ordered TiP0.5Sb0.5 [P6_3/mmc, No. 194], -1% [11-20] uniaxial strain / LAK / reflectance at 589 nm 42.58 % / refractive index at a wavelength of 589 nm 3.173 / k at 589 nm 2.166 / refractive index at a wavelength of 193 nm 1.787 / k at 193 nm 2.314
4H-Ge [P6_3/mmc, No. 194], strained +3% in shear between [0001] and [11-20] / optB88-vdW / E_strained − E_unstrained 2.390 meV/atom / shear stress component 1.071 GPa
FeCo9Pt2 [P3m1, No. 156], +3% biaxial strain parallel to (11-20) / EAM (force field) / volume per atom 12.0 Å³ per atom
CaCu2O3 [Pmmn, No. 59], -3% [100] uniaxial strain / LDA / calculated energy band gap 0.00 eV
L12 TiPt3 [Pm-3m, No. 221], +1% [001] uniaxial strain / optB88-vdW / calculated energy band gap 0.00 eV
SrCu2GeTe4 [I-42m, No. 121] / PBEsol / crystal density 5.909 g/cc / average nearest-neighbour interatomic distance 2.698 Å / lattice constant a 7.123 Å / c-axis lattice parameter 8.837 Å / average distance from the Te site to its 3 nearest neighbors 2.627 Å
TiTaPt2AlCu3 [Pmm2, No. 25], -3% biaxial strain parallel to (001), zero out-of-plane strain / PBEsol / N(E) within ~0.2 eV of E_F 0.609 states/eV per atom / E_strained − E_unstrained 35.40 meV/atom / half-trace of the in-plane stress tensor (compression negative) -14.11 GPa
TiMn4Al [F-43m, No. 216] / LDA / reflectance at 589 nm 70.21 % / refractive index at a wavelength of 589 nm 3.243 / k at 589 nm 5.054 / refractive index at a wavelength of 193 nm 1.092 / k at 193 nm 2.175
tetragonal WO3 [P4/ncc], +0.75% uniaxial strain along [001] / PET-OMAD-S (machine-learned potential) / E_strained − E_unstrained 0.391 meV/atom / uniaxial stress (tension positive) 1.191 GPa
CsAgAu2Se2 [C2/m, No. 12] / HSE06 / volume per atom 34.8 Å³ per atom
SrMg2Ag [Cmcm, No. 63] / LAK (remark: doubtful: the k-mesh, or the interpolation on it, may be too coarse) / N(E) within ~0.2 eV of E_F 0.480 states/eV per atom
YSc4Ni5 [P4/mmm, No. 123] / r2SCAN / volume per atom 16.3 Å³ per atom
Sr5N2Se2 [C2/m, No. 12], +3% biaxial strain parallel to (001) / r2SCAN / hole effective mass (harmonic mean over directions) 1.658 m₀ / E_strained − E_unstrained 14.51 meV/atom / half-trace of the in-plane stress tensor (compression negative) 2.895 GPa
SnPt4S3Se7 [P3m1, No. 156], -2.25% biaxial strain parallel to (0001) / HSE06+D3 / lattice strain Δd/d_0 of the (0001) planes 4.865 %
VTaCTe2 [P3m1, No. 156] / rVV10 / formation energy from the elements -0.35 eV atom⁻¹
GeSiCSn [I212121], +1% uniaxial strain along [010] / r2SCAN / E_strained − E_unstrained 0.809 meV/atom / uniaxial stress (tension positive) 1.510 GPa